Calculated properties

[r2SCAN+rVV10] TlCaLaBr6 in P-31c: electron density of states mass = 41 m_e, effective density of conduction states at 300 K = 6.6e+21 per cm³, distance to the next conduction band = 0.00 eV, hole mass = 0.81 m_e, hole density of states mass = 0.78 m_e, effective density of valence states at 300 K = 1.7e+19 per cm³
[r2SCAN+rVV10] C9H13Cl2CoNS2 in P-1: electron density of states mass = 18 m_e, effective density of conduction states at 300 K = 2e+21 per cm³, distance to the next conduction band of its spin = 0.99 eV, hole mass = 38 m_e, hole density of states mass = 13 m_e, effective density of valence states at 300 K = 1.1e+21 per cm³
[r2SCAN+U] CrSnSbO6 in P42nm: electron density of states mass = 0.35 m_e, effective density of conduction states at 300 K = 5.1e+18 per cm³, distance to the next conduction band of its spin = 0.96 eV, hole mass = 15 m_e, hole density of states mass = 13 m_e, effective density of valence states at 300 K = 1.1e+21 per cm³
[r²SCAN] RbTmO2 in R-3m: electron density of states mass = 1.3 m_e, effective density of conduction states at 300 K = 3.7e+19 per cm³, distance to the next conduction band = 2.66 eV, hole mass = 2.0 m_e, hole density of states mass = 6.7 m_e, effective density of valence states at 300 K = 4.4e+20 per cm³
[r²SCAN] NaTlZrF6 in P-31c: electron density of states mass = 2.3 m_e, effective density of conduction states at 300 K = 8.5e+19 per cm³, distance to the next conduction band = 0.06 eV, hole mass = 1.9 m_e, hole density of states mass = 1.8 m_e, effective density of valence states at 300 K = 6.2e+19 per cm³
[r2SCAN+rVV10] CsHgTaCl6 in P312: electron density of states mass = 12 m_e, effective density of conduction states at 300 K = 1.1e+21 per cm³, distance to the next conduction band = 0.00 eV, hole mass = 14 m_e, hole density of states mass = 12 m_e, effective density of valence states at 300 K = 1e+21 per cm³
[r2SCAN+rVV10] C22H14F2 in P-1: electron density of states mass = 5.6 m_e, effective density of conduction states at 300 K = 3.3e+20 per cm³, distance to the next conduction band = 0.00 eV, hole mass = 17 m_e, hole density of states mass = 9.2 m_e, effective density of valence states at 300 K = 7e+20 per cm³
[r²SCAN] Ca3CrN4 in Pnma: electron density of states mass = 2.0 m_e, effective density of conduction states at 300 K = 7.1e+19 per cm³, distance to the next conduction band = 0.21 eV, hole mass = 1.7 m_e, hole density of states mass = 2.5 m_e, effective density of valence states at 300 K = 9.6e+19 per cm³
[r2SCAN+U] NiS3O9 in Cc: electron density of states mass = 6.0 m_e, effective density of conduction states at 300 K = 3.7e+20 per cm³, distance to the next conduction band of its spin = 0.04 eV, hole mass = 6.4 m_e, hole density of states mass = 6.1 m_e, effective density of valence states at 300 K = 3.8e+20 per cm³
[r²SCAN] Cs2Co3S4 in Ibam: electron density of states mass = 4.3 m_e, effective density of conduction states at 300 K = 2.2e+20 per cm³, distance to the next conduction band of its spin = 0.06 eV, hole mass = 2.2 m_e, hole density of states mass = 4.2 m_e, effective density of valence states at 300 K = 2.1e+20 per cm³
[r2SCAN+U+rVV10] Cs2CrCl4F2 in C2/m: electron density of states mass = 5.3 m_e, effective density of conduction states at 300 K = 3.1e+20 per cm³, distance to the next conduction band of its spin = 1.75 eV, distance to the conduction bottom of the other spin = 1.71 eV, hole mass = 3.6 m_e, hole density of states mass = 4.4 m_e
[r2SCAN+rVV10] KPrTe4 in P4/nbm: electron density of states mass = 2.4 m_e, effective density of conduction states at 300 K = 9.5e+19 per cm³, distance to the next conduction band = 0.20 eV, hole mass = 0.39 m_e, hole density of states mass = 0.77 m_e, effective density of valence states at 300 K = 1.7e+19 per cm³